Simulation summary

- orthorhombic Hf$_2$ZrFe (No. 36): r2SCAN ΔH$_f$ 0.00 eV/atom
- trigonal In$_2$GaPSb$_2$ (No. 156): r2SCAN+rVV10 (remark: doubtful: it includes the strain energy of another functional's geometry) ΔH$_f$ -0.20 eV/atom
- V3Cr3Pd2 (R32): SevenNet-0 (machine-learned potential) ΔH$_f$ -0.07 eV/atom
- tetragonal CaFAt (No. 129), 2D form, 1 layer: rVV10 ΔH$_f$ -2.80 eV/atom
- trigonal Fe$_9$AlGa$_2$ (No. 164): SevenNet-l3i5 (machine-learned potential) ΔH$_f$ -0.23 eV/atom
- Heusler YPd$_2$Sn: PBEsol ΔH$_f$ -0.90 eV/atom
- Sr4AlGa5 (Amm2): BLYP (remark: doubtful: it includes the strain energy of another functional's geometry) ΔH$_f$ -0.55 eV/atom
- hexagonal caesium auride oxide (No. 194): vdW-DF-cx ΔH$_f$ -0.98 eV/atom
- tetragonal CsLiMgS$_2$ (No. 119): HSE06 ΔH$_f$ -1.51 eV/atom
- rhombohedral MgPt$_3$O$_8$ (No. 166): MACE-MPA-0+D3(BJ) (machine-learned potential) ΔH$_f$ -0.90 eV/atom
- AuAg5 (P-62m): HSE06 (remark: doubtful: it includes the strain energy of another functional's geometry) ΔH$_f$ -0.02 eV/atom
- rhombohedral Li$_4$CaSb$_2$ (No. 166): r2SCAN+rVV10 (remark: doubtful: it includes the strain energy of another functional's geometry) ΔH$_f$ -0.88 eV/atom
- Sn5SiGe4 (Cm): SevenNet-0 (machine-learned potential) ΔH$_f$ 0.06 eV/atom
- KLaS2 (R-3m): optB88-vdW (remark: doubtful: it includes the strain energy of another functional's geometry) ΔH$_f$ -2.16 eV/atom
- Zr10Ga3Bi3 (P-62m): PBEsol ΔH$_f$ -0.51 eV/atom
- monoclinic Al$_5$GaSi$_6$P$_6$ (No. 8): BEEF-vdW ΔH$_f$ -0.36 eV/atom
- ZnHfN2 (R-3m): HSE06 ΔH$_f$ -1.02 eV/atom
- Mg3N2 (Ia-3): SevenNet-l3i5 (machine-learned potential) ΔH$_f$ -0.78 eV/atom; vs experiment: formation enthalpy = -461.2 kJ/mol (298 K)
- orthorhombic Ti$_5$W (No. 65): PBEsol ΔH$_f$ 0.03 eV/atom
- hexagonal Y$_3$MnAl$_3$Si$_2$ (No. 189): SevenNet-0 (machine-learned potential) ΔH$_f$ -0.63 eV/atom
- orthorhombic Ti$_{15}$In$_6$Bi$_2$As (No. 69): r2SCAN+rVV10 (remark: doubtful: it includes the strain energy of another functional's geometry) ΔH$_f$ -0.29 eV/atom
- tetragonal La$_8$IrPt$_5$ (No. 82): PBEsol ΔH$_f$ -0.91 eV/atom
- orthorhombic HfWTi$_2$O$_8$ (No. 65): r2SCAN+D3(BJ)-ATM ΔH$_f$ -3.07 eV/atom
- Ca2Rh2SnSiN2 (P21/m): PBEsol ΔH$_f$ -0.77 eV/atom
- trigonal Ti$_{12}$Al$_6$CN$_5$ (No. 162): vdW-DF-cx (remark: doubtful: it includes the strain energy of another functional's geometry) ΔH$_f$ -1.23 eV/atom
- hexagonal SrAl$_2$As$_2$ (No. 194): HSE06 (remark: doubtful: it includes the strain energy of another functional's geometry) ΔH$_f$ -0.80 eV/atom
- orthorhombic Pb$_4$Sn$_4$Se$_2$TeS$_5$ (No. 71): vdW-DF2 (remark: doubtful: it includes the strain energy of another functional's geometry) ΔH$_f$ -0.52 eV/atom
- Cs2N3Br (P4/mbm): PBEsol ΔH$_f$ -0.81 eV/atom
- monoclinic Au$_2$Ag$_8$Zn (No. 12): PET-MAD-S 1.6 (machine-learned potential) ΔH$_f$ -0.03 eV/atom
- rhombohedral BiSbSe$_2$Te (No. 160): PET-OMAD-S+D3(BJ) (machine-learned potential) ΔH$_f$ -0.24 eV/atom
- rhombohedral LaYSeS (No. 160): PET-OMat-S (machine-learned potential) ΔH$_f$ -2.00 eV/atom
- rhombohedral Au$_4$In$_5$Sn$_3$ (No. 160): rSCAN (remark: doubtful: it includes the strain energy of another functional's geometry) ΔH$_f$ -0.21 eV/atom